rev-vdW-DF2 gives an adlayer of CH3O on Mo/Si-terminated tetragonal MoSi2(110) (1.25 nm² cell) (remark: not checked against measurements; the surface itself rearranges) a mean formation energy per adsorbate (9.6 per nm², against CH4(g), H2O(g) and H2(g)) of 0.54 eV.
RPBE//rev-vdW-DF2 predicts that an adlayer of TiCp on Si-terminated C54-TiSi2(111) (1.82 nm² cell) (remark: not checked against measurements) has a mean formation energy per adsorbate (3.9 per nm², against Ti(s), CH4(g) and H2(g)) of 5.44 eV.
r²SCAN+rVV10//rev-vdW-DF2 gives RuAl(100)-Al surface carrying an atomic P adlayer (cell cross-section 1.07 nm^2) (remark: not checked against measurements) a mean formation energy per adsorbate (16.7 per nm², against PH3(g) and H2(g)) of -0.31 eV and a mean formation energy per adsorbate (22.3 per nm², against PH3(g) and H2(g)) of 0.07 eV.
rev-vdW-DF2 predicts that an adlayer of OH on Al/Rh-terminated RhAl(110) (1.01 nm² cell) (remark: not checked against measurements) has a mean formation energy per adsorbate (1.0 per nm², against H2O(g) and H2(g)) of -0.68 eV and a mean formation energy per adsorbate (4.0 per nm², against H2O(g) and H2(g)) of -0.77 eV.
optB88-vdW//rev-vdW-DF2 predicts that adsorbed CN on the Al/Sc-terminated (111) surface of Al3Sc (cell cross-section 1.16 nm^2) (remark: not checked against measurements; the surface itself rearranges; may be far too high, as forms that rebuild the surface were set aside) has a mean formation energy per adsorbate (6.9 per nm², against CH4(g), NH3(g) and H2(g)) of 1.90 eV, a mean formation energy per adsorbate (7.7 per nm², against CH4(g), NH3(g) and H2(g)) of 1.95 eV and a mean formation energy per adsorbate (8.6 per nm², against CH4(g), NH3(g) and H2(g)) of 2.04 eV.
rev-vdW-DF2 predicts that cyclopentadienyl adsorbates on tungsten (110) (cell cross-section 1.14 nm^2) (remark: not checked against measurements; lies above a mixture of thinner and denser layers in rev-vdW-DF2) has a mean formation energy per adsorbate (2.6 per nm², against CH4(g) and H2(g)) of 3.58 eV.
rev-vdW-DF2 predicts that an adlayer of Cp on Ru(10-15) (1.35 nm² cell) (remark: not checked against measurements; a forced packing, past saturation) has a mean formation energy per adsorbate (5.2 per nm², against CH4(g) and H2(g)) of 5.01 eV.
r²SCAN+rVV10//rev-vdW-DF2 predicts that CH3O on Cu(111) (cell cross-section 0.9 nm^2) (remark: a forced packing, past saturation) has a mean formation energy per adsorbate (12.2 per nm², against CH4(g), H2O(g) and H2(g)) of 1.75 eV.
r²SCAN+rVV10//rev-vdW-DF2 predicts that the Ni(111) surface covered with Me-amd ligands (1.32 nm² cell, Me-amd: N,N'-dimethylacetamidinate) (remark: not checked against measurements; a forced packing, past saturation; its magnetic state may differ from rev-vdW-DF2's) has a mean formation energy per adsorbate (4.5 per nm², against CH4(g), NH3(g) and H2(g)) of 4.48 eV.
optB88-vdW//rev-vdW-DF2 gives an adlayer of atomic Si on Si-terminated NiSi2(111) (1.15 nm² cell) (remark: not checked against measurements; at best metastable in rev-vdW-DF2) a mean formation energy per adsorbate (16.5 per nm², against SiH4(g) and H2(g)) of 0.19 eV.
r²SCAN+rVV10//rev-vdW-DF2 predicts that Cl adlayer on the Co(0001) surface (cell cross-section 0.85 nm^2) (remark: not checked against measurements; its magnetic state may differ from rev-vdW-DF2's) has a mean formation energy per adsorbate (14.1 per nm², against Cl2(g)) of -1.40 eV.
rev-vdW-DF2 predicts that adsorbed OH on the Ni/Si-terminated (111) surface of NiSi (cell cross-section 1.16 nm^2) (remark: not checked against measurements; the surface itself rearranges) has a mean formation energy per adsorbate (12.1 per nm², against H2O(g) and H2(g)) of -0.99 eV.